Simulation summary

transition-state theory on HSE06-D3(BJ)//r2SCAN+rVV10 gives the etch step SOCl2(g) → Cl (on 1 Hf) + SOCl (on 1 Hf and 1 O), with the surface's O-Hf formed, and Hf-O parted (SOCl2 breaking its S-Cl bond) on bare a-HfO$_{2}$ (1.19 nm² slab cell) (remark: not checked against measurements; one patch of a glass that a learned potential made) a log10 of the rate coefficient in s⁻¹ for crossing the activation barrier from the adsorbed state, 25 °C of 5.5, a log10 of the rate coefficient in s⁻¹ for crossing the activation barrier from the adsorbed state, 250 °C of 8.3 and a log10 of the rate coefficient in s⁻¹ for crossing the activation barrier from the adsorbed state, 600 °C of 9.8.
r2SCAN-D4/SMD//B3LYP-D4 gives OH⁻-induced splitting of MoO$_{2}$(OH)-OMoO$_{2}$OH (MoO$_{3}$ model cluster) at its Mo–O bond under aqueous conditions (2 additional explicit water molecules, 1 M etchant, hydrolysis) (remark: this method missed its lab check; includes the metal's uptake of water; the metal may hold too few waters; forms with a further bridge, which can be much lower, were left out) a Gibbs free energy of association of the separated reactants into the reactant complex at 25 °C of -120.6 kJ mol⁻¹, an activation free energy ΔG‡ for breaking the Mo-O bond at 25 °C (referenced to infinitely separated reactants) of -85.8 kJ mol⁻¹ and a Gibbs energy ΔG of the post-reactive complex relative to the reactants at infinite separation (25 °C) of -99.4 kJ mol⁻¹.